{"formula": "Ca2Ni3O8", "sg": "C2/m", "case": "face: (1 0 0)", "xc": "DFT (r2SCAN)", "surface energy of the lowest termination of (100) [J/m²]": 1.14}
{"formula": "hexagonal Ti3GaC2", "sg": "P63/mmc, No. 194", "case": "face: (1 0 0)", "xc": "DFT (r2SCAN)", "surface energy of the lowest termination of (100) [J/m²]": 2.10}
{"formula": "Hf4N", "sg": "C2/m", "case": "face: (1 0 0)", "xc": "DFT (r2SCAN)", "surface energy of the lowest termination of (100) [J/m²]": 2.02, "work function of the lowest termination of (100) [eV]": 4.50}